First-principles data

compound & symmetry & case & theory & remark & result \\
\hline
delta-WN & P-6m2 & Ni substituting for W, 1 in 18 & r2SCAN & - & lattice constant a 2.850 angstrom; lattice constant c 2.881 angstrom; ⟨d$_{NN}$⟩ (dopant site, 6-fold coordination) 2.276 angstrom; change in average atomic volume -0.461 % \\
Zr5Te6 & P-3m1 & P substituting for Te (site 3 of 3), 1 in 18 & HSE06 & - & DOS within ~0.4 eV of E$_{F}$ 0.388 states/eV per atom \\
Ni$_{2}$PtPdFe$_{2}$Co$_{2}$ & P2/m & - & r2SCAN & - & DOS within ~0.4 eV of E$_{F}$ 0.647 states/eV per atom; spin polarization near the Fermi level -60.54 %; maximum site-projected spin moment 3.196 μ_B; excess enthalpy over a mechanical mixture of P2/m CoFePdNi and P2/m CoFePtNi -1.690 meV per atom \\
GaCdPd$_{6}$ & P-6m2 & - & PBEsol & - & bulk elastic modulus 176 GPa \\
Ga$_{2}$BP$_{3}$(010) & Cm & 5.4 Å thick & HISS & doubtful: the gap is so narrow that the bands may be crossed or inverted & theoretical bandgap energy 0.1 eV \\
Zn$_{4}$Mg$_{2}$SSe$_{5}$ & P3m1 & - & HSE06 & - & formation energy from the elements -1.1 eV per atom \\
ordered Zr$_{0.5}$Ti$_{0.5}$I$_{2}$ & - & Ta incorporated on the Zr sublattice in a sheet, 1 of 6 replaced & HISS & - & net μ$_{spin}$ per cell 1 μ_B; maximum site-projected spin moment 1.462 μ_B \\
Sn$_{4}$Zn$_{2}$Sr$_{3}$ & - & (110)-oriented film, ca. 9 Å thick, in the ordered crystal's own setting, outermost Sn sites occupied by Si & PBEsol & - & electron work function 3.1 eV \\
L12 Ni3Sn & Pm-3m & Zr substituting for Ni, 1 in 24 & PET-OMat-S (machine-learned potential) & - & energy of substitution -0.1 eV \\
orthorhombic palladium monogermanide(110) & - & 7.6 Å thick & PET-OMAD-S (machine-learned potential) & - & E$_{surf}$ 1.3 J/m^2 \\
Sn$_{2}$RhIr$_{3}$Sc$_{6}$ & I4mm & - & PBEsol & - & mean atomic volume 18 Å³/atom \\
HgK$_{2}$SeTe & P2$_{1}$/m & - & MACE-MPA-0 (machine-learned potential) & - & modulus of rigidity (Hill average) 6.65 GPa; polycrystalline Young's modulus (Hill) 17.13 GPa; Poisson's ratio (Voigt–Reuss–Hill average) 0.288; v$_{L}$ (polycrystal) 2.331 km/s; polycrystalline shear wave velocity 1.272 km/s; θ$_{D}$^el 124.3 K \\